DFT results

We ran DFT-PBEsol on the neutral point defect As_In (next to 4 As) in triclinic In2Ga4P3As3 (P1) (24-atom supercell, referenced to the pure elements) and found that its formation energy is 1.40 eV.